Computed values

## Mg12InGa6 (R-3, No. 148)
r²SCAN results
absorption of a small sphere in water (400 to 700 nm): 5.5 μm²/μm³
absorption of a small sphere in water (700 to 1350 nm): 1.6 μm²/μm³

## La4Pt3Cu (Pm, No. 6)
r²SCAN results
mean Bader basin volume (La): 23.0 Å³
mean Bader basin volume (Pt): 29.4 Å³
mean Bader basin volume (Cu): 22.2 Å³